PBEsol predicts that Cu substituting for Co (6-fold site) in YCo5 (P6/mmm) (3.33% Cu) has a unit-cell parameter a of 4.833 Å, a lattice parameter c of 3.896 Å, a mean distance between the dopant and its 6 nearest neighbours of 2.412 Å and a volume change per atom of 0.213 %.
HSE06 predicts that Ca₃SeTe₂ (P3̄m1, no. 164) has a cell volume per atom of 30.3 Å3/atom.
optB86b-vdW predicts that the point defect Sn_V in ZnV₂O₄ (zinc vanadium oxide) (I4₁/amd, no. 141) (1/8 substitution) has a DOS near E_F (about ±0.4 eV) of 0.507 states/eV per atom, a spin polarization near E_F of -3.16 %, a total spin moment m_s of the cell of 1.704 μB and a largest local magnetic moment (spin contribution) of 1.899 μB.
DD-r2SCANH gives GaAl₅As₃Sb₃ (Pm, no. 6) a calculated largest energy gap near the Fermi level of 1.560 eV and a calculated occupied-unoccupied gap of 1.560 eV.
rVV10 predicts that an atomically thin sheet of Mn₂SnS₆ (manganese tin sulfide) (C2/m, no. 12) (2-layer-thick film) has a cleaving energy of 0.42 J m⁻².
SevenNet-0+D3(BJ) (machine-learned potential) predicts that the point defect S_O in AuO (gold oxide) (I4₁/a, no. 88) (1/16 substitution) has an energy of substitution of 0.18 eV.
PBEsol gives the (100) surface of V3PtN (C2/m) (4.4 Å film) a specific surface energy of 2.74 J m⁻².
DD-RSH-CAM predicts that S substituting for O (4-fold site) in NaBiZr2O6 (R3) (1 in 18) has a calculated largest energy gap near the Fermi level of 5.095 eV and a calculated occupied-unoccupied gap of 5.095 eV.
HSE06 predicts that a film with its surfaces parallel to the (100) planes of V-Ga compound V₃Ga₂ (approximately 10 Å thick) has a calculated band-gap energy of 0.00 eV.
MS-B86bl predicts that the point defect Ta_Zr (site 1 of 2) in Zr₄ZnGaC₂ (zirconium zinc gallium carbide) (P6̄m2, no. 187) (1/16 substitution) has a DOS near E_F (about ±0.4 eV) of 0.530 states/eV per atom.
r2SCAN+SOC predicts that the Zr-Ti-Mo-Zn compound Zr₂TiMoZn₂ (Cmmm, no. 65) has an E_f of -0.23 eV/atom.
r2SCAN gives the (101) surface of Sc4Rh5In (P4/mmm) (12.6 Å film) a specific surface energy of 2.16 J m⁻².
r2SCAN gives the point defect Rh_Pt in L12 TiPt₃ (1/24 substitution) a unit-cell parameter a of 3.916 Å, a mean distance between the dopant and its 12 nearest neighbours of 2.749 Å and a volume change per atom of -0.374 %.
PBEsol gives BaMg₂FeH₈ (barium magnesium iron hydride) (P3̄m1, no. 164) an E_f of -0.45 eV/atom.
r2SCAN gives ordered Cd₀.₁₂₅Zn₀.₈₇₅Te (Cm, no. 8) a unit-cell parameter a of 7.546 Å, a lattice constant b of 4.357 Å and a lattice parameter c of 28.68 Å.
PBEsol gives the neutral point defect v_Br in CsSrSbBr₆ (P312, no. 149) (27-atom cell, chemical potentials of the pure elements) a formation enthalpy of 2.60 eV.